Simulation summary

Formula; Space group; System; Method; Result
orthorhombic intermetallic PdAu3; Pmm2, No. 25; -; DFT (LDA); average DOS within approximately ±0.4 eV of the Fermi level 0.382 states/eV per atom
hexagonal Mn4ZnGaC2 (manganese zinc gallium carbide); P-6m2, No. 187; (11-20) surface, 5.7-Å-thick slab; DFT-r2SCAN; magnetization M 1.44 Bohr magnetons per atom